Compound & Space group & Method & Calculated band gap [eV] \\
\hline
WCoSi & Ama2, #40 & DFT (r2SCAN) & 0.0 \\